Crystal  Space group  System  Functional  Result
Ni3Cu4  C2/m  (100) surface, 5.4 Å film  PBEsol+DMFT  largest long-lived d-shell local moment in the paramagnetic state 0.701 Bohr magnetons; maximum instantaneous local moment of a d shell 1.014 Bohr magnetons; mass enhancement factor 4.383
BaVO3  No. 166  -  PBEsol+DMFT  largest long-lived d-shell local moment in the paramagnetic state 0.467 Bohr magnetons; maximum instantaneous local moment of a d shell 1.597 Bohr magnetons; mass enhancement factor 1.683
ScPdGa  No. 189  (10-10) surface, 6.3 Å thick film  PBEsol+DMFT  largest long-lived d-shell local moment in the paramagnetic state 0.005 Bohr magnetons; maximum instantaneous local moment of a d shell 0.774 Bohr magnetons; mass enhancement factor 1.003
Rb3NbSe3Te  No. 160  -  PBEsol+DMFT  largest long-lived d-shell local moment in the paramagnetic state 0.000 Bohr magnetons; maximum instantaneous local moment of a d shell 1.665 Bohr magnetons
WCo  No. 166  -  PBEsol+DMFT  largest long-lived d-shell local moment in the paramagnetic state 0.420 Bohr magnetons; maximum instantaneous local moment of a d shell 1.541 Bohr magnetons; mass enhancement factor 1.580
FeN2  Pnnm  (010) surface, 4.6 Å film  PBEsol+DMFT  largest long-lived d-shell local moment in the paramagnetic state 1.666 Bohr magnetons; maximum instantaneous local moment of a d shell 2.141 Bohr magnetons
L21 MnCo2Sn  -  point defect Cr_Sn, 1 out of 8  PBEsol+DMFT  largest long-lived d-shell local moment in the paramagnetic state 3.620 Bohr magnetons; maximum instantaneous local moment of a d shell 3.753 Bohr magnetons
Y2FeC2  No. 12  (001) surface, 5.6 Å thick film  PBEsol+DMFT  largest long-lived d-shell local moment in the paramagnetic state 0.759 Bohr magnetons; maximum instantaneous local moment of a d shell 1.883 Bohr magnetons; mass enhancement factor 1.636